Fe$_{2}$TlTe$_{3}$ (Cmcm), spins parallel
functional: AM05
average volume per atom: 25.6 Å^3/atom

NbAg$_{4}$ (I4/m)
functional: r²SCAN-L
average volume per atom: 17.6 Å^3/atom

YIrFeB$_{2}$ (I$\bar{4}$m2)
functional: MACE-MPA-0 (machine-learned potential)
average volume per atom: 13.4 Å^3/atom

C10Br8N2 (P21/c), at 1 GPa
functional: MACE-MPA-0+D3(BJ) (machine-learned potential)
average volume per atom: 20.7 Å^3/atom

Co$_{3}$Ga (Pm$\bar{3}$m), +1% biaxial strain in the (001) plane
functional: DFT (PBEsol)
average volume per atom: 11.1 Å^3/atom

CaCuAuSn$_{2}$ (P1)
functional: DFT (r2SCAN)
average volume per atom: 22.8 Å^3/atom

MoPt$_{5}$ (P$\bar{6}$2m)
functional: DFT (PBEsol)
average volume per atom: 15.0 Å^3/atom

MgCd3Se3Te (Pmm2)
functional: SOGGA
average volume per atom: 22.9 Å^3/atom

Sr$_{2}$Mg$_{2}$ZnHg$_{3}$Si$_{4}$ (P1)
functional: DFT (PBEsol)
average volume per atom: 21.3 Å^3/atom

TiMoSi$_{6}$C$_{8}$ (R3m), at 20 GPa
functional: DFT (PBEsol)
average volume per atom: 10.1 Å^3/atom

In$_{4}$NP$_{2}$As (P3m1)
functional: SCAN
average volume per atom: 23.5 Å^3/atom

ordered Sb$_{2}$Se$_{0.5}$Te$_{2.5}$ (Imm2)
functional: DFT (PBEsol)
average volume per atom: 29.7 Å^3/atom